crystal; space group; case; functional; remark; result
monoclinic hafnium(IV) oxide; P21/c, no. 14; Ba–Ba complex (Ba(Hf)–Ba(Hf)), charge -1, spin 1/2, about C1 symmetry, nucleus: Hf with 8 O at 2.12 to 2.32 Å, 2.32 Å from the atom with the most spin; hybrid DFT (HSE06); "this charge is never the stable one; the isotropic part lacks core polarization"; "isotropic hyperfine coupling constant of ¹⁷⁷Hf -15.7 MHz; dipolar ¹⁷⁷Hf hyperfine coupling constant T (A∥ = a_iso + 2T) -0.71 MHz"
chlorine–nitrogen-vacancy complex in the vicinity of the Si(001)–Si3N4 interface; -; 0.1 angstroms inside the silicon from interface 1; HISS; "one site in one model; a metastable level in HSE06; the defect moves or rebonds away from this site; includes a wider rearrangement of the stack; the same calculation in HSE06 missed its lab check"; trap energy ET − EV for the +1/0 transition, referenced to the Si valence band 0.18 eV
complex formed by YCl3 and SiH3N(CH3)2 in the gas phase before they exchange ligands to produce Y(N(CH3)2)Cl2 and SiH3Cl; -; total electron spin 0; ωB97X-D3(BJ); -; "r_Si–Cl (bond formed during the reaction) 3.57 Å; Mayer bond order of the new Si–Cl bond made by the reaction 0.03"
B4 zinc monoxide; -; Ru at the Zn position (Ru(Zn)), overall spin moment 5 μB when the defect charge is +1, 4 μB when it is 0; hybrid DFT (HSE06); such values missed their lab check; "structural relaxation energy of the q = +1 state from the atomic positions of the q = 0 state 0.86 eV; Huang–Rhys factor S for relaxation in charge state +1 from the geometry of charge state 0 25; effective harmonic phonon energy of the q = +1 potential energy curve in the +1/0 configuration coordinate diagram 30 meV; structural relaxation energy of the q = 0 state from the atomic positions of the q = +1 state 0.79 eV; Huang–Rhys factor S for relaxation in charge state 0 from the geometry of charge state +1 24; effective harmonic phonon energy of the q = 0 potential energy curve in the +1/0 configuration coordinate diagram 28 meV"